DFT-r2SCAN predicts that antiperovskite Mn3PdN (Pm-3m) has a direction-averaged coefficient of linear thermal expansion (CLTE) at 300 K of 12.2 ×10⁻⁶ K⁻¹, an average linear CTE (300–1000 K) of 13.2 ×10⁻⁶ K⁻¹, a direction-averaged linear thermal expansivity at 300 K from a full quasi-harmonic calculation of 13.0 ×10⁻⁶ K⁻¹, an electronic contribution to the thermal expansion coefficient of -0.1 ×10⁻⁶ K⁻¹, a Grüneisen parameter γ at 300 K of 1.65 and a thermal pressure coefficient at 300 K of 4.8 MPa/K.

DFT-r2SCAN predicts that L12 FePt3 has a direction-averaged coefficient of linear thermal expansion (CLTE) at 300 K of 9.9 ×10⁻⁶ K⁻¹, an average linear CTE (300–1000 K) of 10.2 ×10⁻⁶ K⁻¹, a direction-averaged linear thermal expansivity at 300 K from a full quasi-harmonic calculation of 10.6 ×10⁻⁶ K⁻¹, an electronic contribution to the thermal expansion coefficient of 0.1 ×10⁻⁶ K⁻¹, a Grüneisen parameter γ at 300 K of 2.63 and a thermal pressure coefficient at 300 K of 7.3 MPa/K.

r²SCAN+U gives spinel MnFe2O4 (Fd-3m) a direction-averaged coefficient of linear thermal expansion (CLTE) at 300 K of 6.4 ×10⁻⁶ K⁻¹, an average linear CTE (300–1000 K) of 7.8 ×10⁻⁶ K⁻¹, a direction-averaged linear thermal expansivity at 300 K from a full quasi-harmonic calculation of 6.5 ×10⁻⁶ K⁻¹, a Grüneisen parameter γ at 300 K of 1.10, a thermal pressure coefficient at 300 K of 3.2 MPa/K and a relative volume increase due to zero-point motion of 0.71 % of volume. When it is measured, the linear thermal expansion coefficient is 12.5 10⁻⁶/K (298 to 1073 K).

DFT-r2SCAN predicts that Zr3AlN (Cmcm, no. 63) has a direction-averaged coefficient of linear thermal expansion (CLTE) at 300 K of 6.7 ×10⁻⁶ K⁻¹, an average linear CTE (300–1000 K) of 7.4 ×10⁻⁶ K⁻¹, a direction-averaged linear thermal expansivity at 300 K from a full quasi-harmonic calculation of 6.9 ×10⁻⁶ K⁻¹, a Grüneisen parameter γ at 300 K of 1.37, a thermal pressure coefficient at 300 K of 2.9 MPa/K and a relative volume increase due to zero-point motion of 0.43 % of volume.